Simulation summary

Task: estimate the PBEsol result for N1 Sc2 Ti1 in Immm.
Answer: lowest optical phonon at the zone centre (negative if imaginary) 211.8 cm⁻¹

Q: What does PBEsol+D3(BJ)-ATM give for Au1 I1 in C2/m?
A: The lowest optical phonon at the zone centre (negative if imaginary) is 11.36 cm⁻¹.

Q: What does HISS give for Sc2AlIn in Fm-3m?
A: The lowest optical phonon at the zone centre (negative if imaginary) is 177.0 cm⁻¹.

Q: What does MACE-MPA-0 (machine-learned potential) give for Co2Al2Si in P-3m1 (+2% uniaxial strain along [0001])?
A: The lowest optical phonon at the zone centre (negative if imaginary) is 188.6 cm⁻¹.

Q: What does HSE06 give for Cd5 Se3 Te2 in Imm2 (-1.6% (010) biaxial strain)?
A: The lowest optical phonon at the zone centre (negative if imaginary) is 32.31 cm⁻¹.

Task: estimate the WC result for HfMnCoGe in F-43m.
Answer: lowest optical phonon at the zone centre (negative if imaginary) 185.2 cm⁻¹

Q: What does PBEsol give for Au1 Ga1 Zr2 in Pmm2?
A: The lowest optical phonon at the zone centre (negative if imaginary) is 60.10 cm⁻¹.

Task: estimate the r2SCAN result for Cd2 Mn1 S3 in P6₃mc (+1% (11-20) biaxial strain) (remark: not the ground state).
Answer: lowest optical phonon at the zone centre (negative if imaginary) 26.32 cm⁻¹